| Compound | Space group | Case | Functional | E_strained − E_unstrained [meV/atom] | Stress along the uniaxial loading direction (positive for tension) [GPa] |
|---|---|---|---|---|---|
| Rh6Pt | C2/m | +1.6% uniaxial strain along [010] | PET-OMat-S (machine-learned potential) | 3.088 | 4.330 |